DFT results

When GaSc$_2$N$_3$ [#186] is calculated with DFT (r2SCAN), the mean atomic volume is 11.7 Å^3/atom. We ran r²SCAN+rVV10 on MnLiRbTe$_2$ [#119] and found that its mean atomic volume is 30.1 Å^3/atom.